r2SCAN meta-GGA predicts that Al₄AsSb₃ (space group R3m) has a wavenumber of the lowest-lying optical phonon at the Brillouin zone centre (negative if imaginary) of 46.26 1/cm.
PET-OMat-S+D3(BJ) (machine-learned potential) gives CdHgCl2Br2 (space group P21/m) a Voigt–Reuss–Hill shear modulus of 6.38 GPa and a Hill-averaged Young's modulus of 17.11 GPa.
DFT (PBE) gives TiMoAl₄ intermetallic (space group Amm2) a ρ_calc of 4.449 g/cc, an average nearest-neighbor distance of 2.683 Å, a lattice parameter a of 3.727 Å, a lattice parameter b of 3.853 Å, a lattice constant c of 13.09 Å and a mean distance d_avg of the 12 nearest atoms from the Mo site of 2.811 Å.
PET-OMAD-S (machine-learned potential) gives Cd₈STe₇ (space group Pmmm) (remark: without LO-TO splitting) a highest-frequency Γ mode without LO–TO splitting of 166 1/cm.
PBE+U gives Eu₂Fe₁₂Co₅ intermetallic (space group R-3m) a largest local magnetic moment (spin contribution) of 6.730 Bohr magnetons.
SevenNet-0+D3(BJ) (machine-learned potential) predicts that wurtzite magnesium telluride (space group P6₃mc) has a bulk modulus K of 35 GPa.
PET-OMat-S (machine-learned potential) gives tungsten titanium silicide (W₃TiSi₈) (space group Immm) (remark: without LO-TO splitting) a highest-frequency Γ mode without LO–TO splitting of 404 1/cm.
CHGNet 0.3.0 (machine-learned potential) predicts that an atomically thin sheet of Ge₂SSe (uniaxial strain of +4% parallel to the shortest primitive vector) (remark: doubtful: it relaxed to a cell whose proportions differ from the given one's by over 8%) has a wavenumber of the lowest-lying optical phonon at the Brillouin zone centre (negative if imaginary) of 18.66 1/cm.